Simulation summary

transition-state theory on optB88-vdW//r2SCAN+rVV10 predicts that the reaction O-H* + MoOCl4 → O-MoOCl3* + HCl at a full inhibitor layer of (dimethylamino)trimethylsilane (bound by SiMe3(NMe2) + H* → SiC3H9* + C2H7N; 2.8 per nm²) on amorphous SiO$_2$ with 4.1×10¹⁴ OH/cm² (1.45 nm² slab cell, gas phase at 10 Pa) (remark: not checked against measurements; one patch of a glass that a learned potential made; the slab has a lower form; with estimated vibrations) has a log10 of the net rate per site in s⁻¹, ignoring competing reactions (250 °C) of -16.4, a log10 of the net rate per site in s⁻¹, ignoring competing reactions (400 °C) of -13.0 and a log10 of the net rate per site in s⁻¹, ignoring competing reactions (550 °C) of -10.8.